First-principles data

Ca2Zn3Ga4Al in P-4m2, neutral Zn vacancy (5-fold site), 40-atom cell, from the pure elements | GGA-PBEsol (remark: doubtful) | ΔE_f: 0.93 eV
Ti₂Ir₂NiCuAl₂ in P4̄m2, neutral titanium on the copper site, calculated in a cell of 32 atoms | r2SCAN+rVV10 | mean density of states in a window of roughly ±0.4 eV centred on E_F: 0.644 states/eV per atom | spin polarization around the Fermi energy: -5.56 % | total spin moment per cell: 3.345 μB | largest local spin magnetic moment μ_spin: 1.107 μB
LaOs2Ga2C in P4/mmm | r²SCAN | cell length a: 4.141 Å | c lattice constant: 5.657 Å | density: 11.48 g cm⁻³ | mean nearest-neighbour (NN) spacing: 2.347 Å | avg. distance from Ga to its 5 NNs: 2.582 Å
Ga₃Al₄P₇ in Imm2, substitutional zinc impurity at the aluminum site (site 1 of 2), substitution level 1/8 | r²SCAN | cell length a: 3.855 Å | b-axis length: 27.11 Å | c lattice constant: 5.460 Å | mean dopant-site bond length (CN = 4): 2.365 Å | volume change per atom: -0.247 %
Sn₂Si₇C in R3m, substitutional boron impurity at the carbon site, substitution level 1/4 | r²SCAN | mean density of states in a window of roughly ±0.4 eV centred on E_F: 0.074 states/eV per atom
Zr₃PtPd₂Al₃ in P31m, substitutional nickel impurity at the palladium site, substitution level 1/6 | SG4 | mean density of states in a window of roughly ±0.4 eV centred on E_F: 0.637 states/eV per atom
SrRh2SiGe in P4/nmm, (110) surface, 8.5 Å film | r2SCAN+SOC | mean density of states in a window of roughly ±0.2 eV centred on E_F: 0.466 states/eV per atom
NbV₃O₈ in Pm, neutral oxygen vacancy defect (site 8 of 8), vs. pure elements, 24 atoms/cell | r²SCAN (remark: doubtful: it includes the strain energy of another functional's geometry) | ΔE_f: 4.93 eV
KLiS(112̄0) surface in P6₃/mmc, 6.2 Å thick | r²SCAN | specific surface energy: 0.56 J m-2
MnVP₂O₈F₂ in P1̄, neutral oxygen interstitial, vs. pure elements, 28 atoms/cell | r²SCAN | ΔE_f: 2.07 eV
Ti2Mo6CN3 in C2, O substituting for N (next to 6 Mo), 1 in 9 | DFT-LDA (remark: doubtful: it includes the strain energy of another functional's geometry) | energy of substitution: -0.59 eV
Ga₅NAs₄ in Imm2 | GGA-PBEsol | mean density of states in a window of roughly ±0.2 eV centred on E_F: 0.026 states/eV per atom | VRH shear modulus G: 46.30 GPa | Young's modulus (Voigt–Reuss–Hill average): 116.1 GPa | Poisson's ratio (Voigt–Reuss–Hill average): 0.254 | empirical-model Hv: 6.991 GPa | longitudinal wave velocity of the polycrystalline aggregate: 5.045 km/s